4H-silicon carbide, platinum-on-silicon substitution, polytype: 4H, charge: 0, electron spin: 1, site: hexagonal Si, symmetry: ~Cs; PBEsol on HSE06 geometries (remark: the ground state is unsure); total spin population on the C atoms 1.08 electrons; total spin population on the Pt atoms 0.58 electrons; total spin population on the Si atoms 0.33 electrons